First-principles data

| compound | space group | system | experimental value | functional | remark | result |
|---|---|---|---|---|---|---|
| Ni3SnN (nickel tin nitride) | Pm-3m, no. 221 | (111) in-plane biaxial strain of +3% | - | MACE-MPA-0 (machine-learned potential) | - | strain energy 10.49 meV atom⁻¹; mean in-plane stress (negative in compression) 4.917 GPa |
| Hg1 I1 O6 Y1 | P312, no. 149 | - | - | MS1 | - | hole conductivity effective mass (directional harmonic mean) 2.340 mₑ |
| Sr2FeO3 (strontium iron oxide) | Immm, no. 71 | - | - | DFT (r2SCAN) | - | net magnetic moment μ 0.7 μ_B/atom |
| Al4PAsSb2 | Cm | - | - | DFT-PBEsol | - | hole conductivity effective mass (directional harmonic mean) 0.213 mₑ; G_VRH 34.19 GPa; polycrystalline Young's modulus (Hill) 86.89 GPa; highest phonon frequency at q = 0 for the cell used in the calculation 406.9 1/cm; isotropic Poisson ratio (VRH) 0.271; Vickers hardness predicted by an empirical model 5.162 GPa |
| SiO2 | P6322 | - | SiO2 (cristobalite): refractive index = 1.487 (at 589 nm); SiO2 (quartz, P3121): size of the birefringence = 0.009 (amethyst quartz) | DFT-PBEsol | - | zero-frequency electronic refractive index (directional average) 1.476; birefringence (n_e − n_o) 0.005 |
| Mg4TeSe3 | P-43m | - | - | DFT-PBEsol | - | v_L (polycrystal) 4.297 km/s; polycrystalline transverse sound velocity 2.029 km/s; θ_D from elastic constants 224.3 K |
| AsTe2 | C2/m | - | - | rVV10 | doubtful: the gap is so narrow that the bands may be crossed or inverted | calculated VBM–CBM gap 0.0 eV |
| Cd1 F2 H2 Mg1 O2 | Pm, no. 6 | - | - | DFT (r2SCAN) | - | calculated VBM–CBM gap 3.5 eV |